Computed values

O vacancy decorated with 2 H atoms near the amorphous La2O3/amorphous SiO2 interface (0.5 Å deep in a-La2O3, measured from interface 1) was studied in HISS (remark: one site in one model; a metastable level in HSE06; the passivant doesn't stay bonded at the defect; includes a wider rearrangement of the stack; an unsure charge correction; the same calculation in HSE06 missed its lab check), where its +4/+3 CTL referenced to the VBM of amorphous La2O3 equals 4.07 eV and its +3/+2 CTL referenced to the VBM of amorphous La2O3 equals 1.76 eV.

one Hf atom on free-standing monolayer 1H-MoS2 with O in place of both S atoms of one column was studied in rev-vdW-DF2 on r²SCAN+rVV10 geometries (remark: the same calculation in r2SCAN+rVV10 missed its lab check; the atom pulls one of the sheet's from its place), where its E_b at the lowest-energy site, relative to the free atom (positive = bound) equals 5.11 eV, its transition-state energy relative to the isolated atom, for passage through the sheet equals -1.80 eV, its ΔE_min (ref. adatom on pristine sheet) equals -2.50 eV and its transition-state energy for passing through the sheet, relative to an adatom on the pristine sheet equals 0.81 eV.

Within harmonic transition-state theory on r²SCAN+rVV10//rev-vdW-DF2, the elementary step RhCl(CO)2* → Rh(CO)2* + Cl* on the I-precovered (7.6 per nm²) Si-terminated RhSi(011) surface of MnP type, axes b < a < c (in-plane cell area 1.58 nm²) (remark: the same calculation in rev-vdW-DF2 missed its lab check on clean surfaces' barriers; the saddle is mainly another motion than the bond's breaking; may be too fast, as any rise to the separated fragments isn't counted) is found to have a log10(k_f/s⁻¹) at 200 °C of -1.4, a log10(k_f/s⁻¹) at 300 °C of 0.9 and a log10(k_f/s⁻¹) at 400 °C of 2.5.

Within r²SCAN molecular dynamics, one impact of a neutral 5 eV Cl atom on monolayer graphene in vacuum (incidence ⊥ surface, two top-layer C atoms 1.10 and 1.11 Å off the incident axis, slab T = 0 K, depth from the top host atom (+ below, − above)) (remark: one trajectory, not a mean) is found to have a potential energy gain after 122.1 fs of 2.31 eV.